First-principles data

| compound | system | method | remark | result |
|---|---|---|---|---|
| amorphous oxide with a metal composition of In:Ga:Zn = 3:1:2 | O atom (bonded to 2 In and 2 Zn; 3.75 Å from the defect) at an O vacancy holding two H (charge 0; as two H on metals; the missing O was bonded to 4 In; nearest metals In at 2.1 Å, In at 2.2 Å, In at 2.5 Å, In at 2.5 Å and Ga at 3.6 Å) | LAK on r2SCAN geometries | such values missed their lab check; a learned potential made the glass | quadrupole coupling C_Q of ¹⁷O 2.47 MHz |
| α-cristobalite SiO2(101) with 4.9 F per nm², then modified (added HF: 0.6 per nm²) | recoil ejection of OH from the surface, kick along the outward normal to the group OH as a whole, which has 1 O-Si bond to the surface and whose O lies 0.61 Å below the highest atom, 1.63 nm² cell at 0 K, one trajectory after a recoil of 8.219 eV | r2SCAN molecular dynamics | - | magnetic moment within the OH's atomic spheres (at 95.81 fs) 0.77 μB; magnetic moment within the OH's atomic spheres (at 122.81 fs) 0.78 μB |